Calculated properties

isolated Mn adatom on Ru(0001) under 1.5% biaxial tensile strain | r2SCAN+rVV10 | nearest Ru neighbor distance at the minimum-energy binding site 2.54 Å | height h at the preferred adsorption site, above the top atom of the clean surface 1.93 Å | QTAIM (Bader) charge at the minimum-energy site 0.58 e | adatom spin moment magnitude (Hirshfeld) at the preferred adsorption site 4.41 μ_B | hcp−fcc hollow-site energy difference -0.156 eV